{"compound": "trigonal RbNiRhBr₆", "space_group": "P312, #149", "method": "r2SCAN+U+rVV10 shifted to the HSE06 gap", "refractive index for 589 nm light polarised normal to the c axis": 2.17, "RI at 589 nm (along c)": 2.03}
{"compound": "SrCa2Zn", "space_group": "Immm", "method": "DFT (r2SCAN)", "average Sr Bader charge [e]": 1.12, "average Ca Bader charge [e]": 0.80, "average Zn Bader charge [e]": -2.72}